With HSE06 hybrid DFT, we obtain for SiCO4 (C2) (at 7.5 GPa) a theoretical E_g (direct) of 6.867 eV.
Calculations on ZrTaSi2 (P2_1/m) with PET-OMAD-S (machine-learned potential) yield a cell volume per atom of 16.0 Å^3/atom.
With rev-vdW-DF2, we obtain for Zn3GeO4 (Cm) (remark: doubtful: it relaxed to a cell whose proportions differ from the given one's by over 8%) a theoretical energy band gap of 0.20 eV.
Calculations on ordered Ge0.5Si0.5O2 (Cmmm) (+0.75% biaxial strain in the (001) plane) with PET-OMat-S (machine-learned potential) yield a minimum optical phonon frequency ω_min at the Γ point (imaginary modes negative) of 147.2 1/cm.
With PBE+D3(BJ), we obtain for TiMo2ReS8 (P3m1) (+3% biaxial strain in the (0001) plane) a magnetic moment per atom of 0.01 Bohr magnetons per atom.
Calculations on Pt3CoGeSi3 (Pm) (at 16 GPa) with r2SCAN meta-GGA yield a theoretical energy band gap of 0.00 eV.
Calculations on RbNiFeAs2 (I-4m2) with DFT (PBE) yield an electronic density of states near the Fermi level (within about 0.2 eV) of 0.520 states/eV per atom.
Calculations on In2AlSb3 (Cm) (Cm order with 39% unlike pairs) with revTPSS (remark: doubtful: it includes the strain energy of another functional's geometry) yield an energy difference ΔE with respect to the Cm arrangement having 44% dissimilar-atom pairs of -2.753 meV atom⁻¹.